## uncovered Cu(111) compared with a SiOCH surrogate, methylated amorphous SiO<sub>2</sub> carrying 2.8 Si-bound CH<sub>3</sub> and 1.4 OH per nm², initial uptake of bis(cyclopentadienyl)ruthenium after the inhibitor (dimethylamino)trimethylsilane (100 Pa; a full layer wherever it stays), precursor supplied at 10 Pa
transition-state theory on r²SCAN+rVV10 (no better than guessing on published processes) results
remark: this method missed its lab check on sticking probabilities; first steps on ideal surfaces, not a film's selectivity; one patch of a glass that a learned potential made; the slab may have a lower form; this approach missed its lab check on selectivity; uptake on Cu(111) may be too high
base-10 logarithm of the uptake rate on Cu(111) relative to SiOCH at 150 °C: 24.3
base-10 logarithm of the uptake rate on Cu(111) relative to SiOCH at 250 °C: 18.8
base-10 logarithm of the uptake rate on Cu(111) relative to SiOCH at 350 °C: 15.2